Crystal, Space group, System, Functional, Remark, Result
amorphous Ta2O5 surface with an OH density of 4.7 nm⁻², -, "reaction O-Zr(NEtMe)3* + H2O → O-Zr(NEtMe)2(OH)* + HNEtMe (co-reactant's ligand exchange; following O-H* + Zr(NEtMe)4 → O-Zr(NEtMe)3* + HNEtMe; the grafted Zr is bonded to one O and one OH of the surface), periodic surface cell, 1.27 nm²", r2SCAN+rVV10, "this method missed its lab check on barriers; a barrierless path may exist; a higher saddle may lie on the way; a lower path may exist; one patch of a glass that a learned potential made; other bonds change too; the path ends above the lowest product, and the step's own rise may be far lower; the saddle covers only a later part of the step", "overall reaction barrier, maximum energy rise from any state to a subsequent state, including product desorption 1.02 eV"
FE Hf0.5Zr0.5O2(001) (Pca2_1) between Si-terminated CoSi2(001) plates with no voltage across them, -, "8 cation planes thick, ordered alloy, fluorite-type CoSi2 strained to fit the film, abrupt single-domain model, polarization counted from cubic fluorite, with 1/2 O removed and 1/2 F added for each outermost cation at its top interface, at the bottom electrode", LDA on r2SCAN+rVV10 geometries, the same calculation in r2SCAN+rVV10 missed its lab check; the electrode is strained by up to 5.1%; includes any change in the interface's bonding, Δφ_Bn on switching P from pointing toward the electrode to pointing away from it 0.06 eV
gaseous BMe3(SMe2), -, name: (dimethyl sulfide)trimethylboron, binary-encounter-Bethe (BEB) theory on G0W0 levels//ωB97X-D3(BJ), not checked against measurements, electron ionization (EI) cross-section peak energy 68 eV
w-AlN, -, "pair made of calcium at the aluminum position and calcium at the aluminum position, charge -1, spin 1/2, about Cs symmetry, nucleus: Ca with 5 N at 2.17 to 2.81 Å, part of the defect, 2.27 Å from the atom with the most spin", DD-PBE0 on HSE06 geometries, -, C_Q(⁴³Ca) -4.01 MHz; spin-up minus spin-down electron count in the atom's Voronoi cell 0.011 electrons
amorphous ternary oxide containing indium and gallium in a mole ratio of 2 to 1, -, "O atom (of a hydroxyl; neighbours Ga at 1.93 Å (which has 5 O), In at 2.21 Å (6 O), Ga at 2.34 Å (5 O); H at 0.983 Å; 0.98 Å from the defect) at interstitial H (charge +1; as a hydroxyl; nearest metals Ga at 2.4 Å, In at 2.6 Å, Ga at 2.8 Å, Ga at 2.9 Å and In at 3.0 Å)", LAK ΔSCF on r2SCAN geometries, "a learned potential made the glass; without the cell's charged background, about 0.2 eV higher per unit of positive charge", core-electron binding energy shift ΔCEBE of O 1s from the O mean in the defect-free film 1.56 eV
4H-SiC, -, "pair made of carbon on the silicon site and phosphorus at the silicon position, 4H polytype, charge -1, C1 symmetry, atom: the defect's P, with 4 C as neighbours", r2SCAN, further local modes may be missing, "on-site IFC along the stiffest principal axis (rest of the lattice fixed) 38.3 eV/Å²; on-site IFC (intermediate axis, other atoms fixed) 29.2 eV/Å²; on-site force constant along the softest direction (all other atoms fixed) 27.6 eV/Å²"
clean (111) surface of copper, -, "surface Cu atom (bonded to 9 Cu, and to Cl of the adsorbate; level with the adsorbate-free surface's top heavy atom; one of 2 alike) beside intact adsorbed SiCl3, adsorbed at a surface density of 1.14 × 10¹⁴ per cm²", r2SCAN ΔSCF on r2SCAN+rVV10 geometries, "its lab check passed, but had no case like this", "Cu 2p3/2 binding energy (referenced to the Fermi level, calibrated to one measured line) 932.61 eV; E_B(Cu 2p3/2) − E_B(substrate Cu 2p3/2) -0.19 eV; Cu 2p3/2 initial-state shift vs. the substrate line -0.32 eV; final-state contribution to the Cu 2p3/2 core-level shift relative to the substrate peak 0.13 eV"
amorphous oxide with a metal composition of In:Ga:Zn = 1:2:1, -, "O atom (bonded to 1 In, 1 Ga and 2 Zn at 1.96 to 2.20 Å), quenched structure 8, no defects", r2SCAN with semicore states, "such values missed their lab check; a learned potential made the glass; the sign means little, as η is near 1", nuclear quadrupole coupling constant C_Q of ¹⁷O 2.38 MHz
zero-bias junction of FE Hf0.5Zr0.5O2(001) (Pca2_1) with Ti-terminated TiN(111) on both sides, -, "8 cation planes thick, ordered alloy, rock-salt TiN strained to fit the film, abrupt single-domain model, polarization counted from cubic fluorite, with 1/2 O added and 1/2 H added for each outermost cation at its top interface", LDA on r2SCAN+rVV10 geometries, "not checked against measurements; such voltages were far off in lab checks, mostly with the wrong sign", (φ_n^top − φ_n^bottom)/e at zero displacement field 0.26 V
amorphous InGaZnO4, -, "In atom (neighbours O at 2.10, 2.14, 2.15, 2.19 and 2.28 Å; nearest metal Zn at 2.96 Å; 5.27 Å from the defect) at an O vacancy holding one H (charge 0; as H on metal; the missing O was bonded to 3 In and 1 Zn; nearest metals Zn at 1.8 Å, In at 2.2 Å, In at 2.4 Å, In at 2.6 Å and Zn at 3.0 Å)", LAK on r2SCAN geometries, a learned potential made the glass; it may ionize in a larger cell; this form is never the stable one in HSE06, s-orbital spin population in the atom's PAW sphere 0.003 electrons; p-orbital spin population in the atom's PAW sphere 0.001 electrons; net spin of d character in the atom's projector augmented-wave sphere 0.000 electrons
Si-I, -, "pair made of bismuth on a lattice site and selenium on a lattice site, μ_tot(q = +1) = 0 μB, μ_tot(q = 0) = 1 μB", DD-r2SCAN + one-dimensional multiphonon theory with HSE06 coupling, "it has rearranged away from the named sites; from an extrapolated curve; other routes probably dominate; such values missed their lab check badly, and real capture can be far faster", "direct non-radiative multiphonon capture cross-section for electrons at 300 K, defect initially in charge state +1 3.5e-15 cm²"
initially bare rutile-phase GeO2(110) with O replaced by F (2 F per O) at an areal density of 5.6 O nm⁻², -, 1.07 nm^2 surface supercell, RPBE//r2SCAN+rVV10, sensitive to the slab's thickness, ΔE_vac vs. the unmodified surface (referenced to the potential deep in the slab) 1.36 eV
"(2×2)-O/Ru(0001), 0.25 ML in hcp hollow sites", -, "band of the C-H stretch of CH2 bonded to C and two Ru (the higher in wavenumber of 2 such; one mode per cell) at the reacting site after the step ZnEt2 → ZnEt* + Et*, supercell cross-section 1.0 nm²", rev-vdW-DF2, not checked against measurements; the product may have lower forms, I_IR per cell (E ⊥ surface) 0.1 km/mol
bare Mo(110), -, "band of the rock of CH3 bonded to Al and Mo (the lower in wavenumber of 2 such; one mode per cell) at the reacting site after the step AlHMe2 → AlMe2* + H*, 1.1 nm² cell", PBEsol, such values missed their lab check in r2SCAN+rVV10; the product may have lower forms, wave number (harmonic) 563 1/cm
(111) face of bare platinum, -, "ordered monolayer of the thiol C7H8S (R-SH → RS* + ½ H2, R = benzyl), surface density 4.28 molecules per nm², 2 in each cell", r2SCAN+rVV10 on rev-vdW-DF2 geometries, not checked against measurements, "ΔE_rxn per molecule (vs uncoated surface + gas, negative if favourable) -2.10 eV; work function Φ of the uncoated substrate 5.84 eV"
polar orthorhombic (Pca21) HfO2 with Ba on 6.25% of the cation sites and W on 6.25% of the cation sites, -, "fully relaxed, single Hf28Ba2W2O64 SQS", r2SCAN+rVV10, -, mass density ρ 10.143 g cm⁻³; effective frequency of the polar lattice vibrations 274 1/cm
ZrSiO4, I41/amd, carbon at the zirconium position, HSE06, -, "closest carbon–oxygen distance, charge state -3 1.26 Å; displacement of C from the lattice site in charge state -3 1.40 Å"
low-cristobalite SiO2(101) (single-silanol coverage: 4.9 nm⁻²), -, "band of the antisymmetric C-H stretch of CH3 bonded to N (the higher in wavenumber of 2 such; 2 modes per cell) at the reacting site before the step O-Hf(C5H5)(NMe2)(OH)* + H2O → O-Hf(C5H5)(OH)2* + HNMe2 (earlier: HfCp(NMe2)3 binds at O-H and loses NMe2 as HNMe2, then H2O replaces the grafted group's NMe2 with OH, releasing HNMe2), supercell cross-section 1.6 nm²", PBEsol, not checked against measurements, I_IR per cell (E ⊥ surface) 0.7 km/mol
Si2CN4, Aea2, Pb on C's site, DD-RSH-CAM, a further charge may be stable, most positive stable charge state 1 e
TiN, Fm-3m, "ordered alloy with P on 1 of 8 N sites, neutral Ti8N7P cell of symmetry Fm-3m, in tension along [100], other stresses relaxed", r2SCAN, -, lateral strain normal to both the tensile axis and [010] at 15% elongation -2.2 %; lateral strain normal to both the tensile axis and [010] at 17.5% elongation -2.5 %; lateral strain normal to both the tensile axis and [010] at 20% elongation -2.7 %
V_O near the interfaces of a HfO2/SiO2 bilayer on Si(110), -, "0.1 Å into the amorphous HfO2 from interface 2, the first interface of SiO2 with HfO2, at a site bonded to 2 Hf + 1 Si", TASK, one site in one model; shallow levels aren't counted; a nearby site is lower; a lower state of another sort isn't counted; a lower structure may be missing, "q(E_F = E_VBM), Si 2 e; equilibrium charge state at E_F = E_C in Si 0.00 e"
bare GaN(10-10), -, "ordered monolayer of the thiol C10H5F17S (R-SH → RS* + H*, R = 1H,1H,2H,2H-perfluorodecyl, H* on a surface anion), 3.04 molecules per nm², 1 per cell", rev-vdW-DF2, this kind of calculation missed its lab check, "SAM thickness (uncoated surface's top atom to molecules' top atom, H atoms excluded) 12.6 Å"
reaction Al(CH3CH(CH2)CH3)(acac)* → Al(acac)* + CH3CH(CH2)CH3* on Al-terminated NiAl(100), -, acac: acetylacetonate, harmonic transition-state theory on optB88-vdW//rev-vdW-DF2, the same calculation in rev-vdW-DF2 missed its lab check on barriers, "log10 of the forward rate constant in s⁻¹ at 200 °C -3.2; log10 of the forward rate constant in s⁻¹ at 300 °C -0.4; log10 of the forward rate constant in s⁻¹ at 400 °C 1.6; log10(k_rev/s⁻¹) at 300 °C, per site at unit coverages 3.3"
interstitial H in amorphous In-Ga-Sn-Zn oxide (In:Ga:Sn:Zn = 2:1:1:2), -, "Fermi level at the conduction band minimum, against ½H2", HSE06, "a learned potential made the glass; not checked against measurements; some of its traps are shallow in r2SCAN, and may ionise in a larger cell", formation energy spread (1σ) over sites at charge -1 0.49 eV